Computed values

formula	symmetry	method	result
In₃LaS₆	P2₁/m	r2SCAN meta-GGA	strongest infrared line 188 cm-1; strongest infrared line's intensity 1309 km/mol; total infrared intensity 5198 km/mol; highest polar longitudinal frequency 333 cm-1
Hg₃H₂As₂O₈	C2/c	r2SCAN and r2SCAN+rVV10	static dielectric constant 10